At the HSE06 hybrid DFT level, tetragonal GeSe2 (I-42d) (under 6 GPa) shows a volume of 23.1 Å3/atom.